{"formula": "antifluorite Mg2Ge", "xc": "GGA-PBEsol", "lowest optical phonon at the zone centre (negative if imaginary) [cm⁻¹]": 217.4}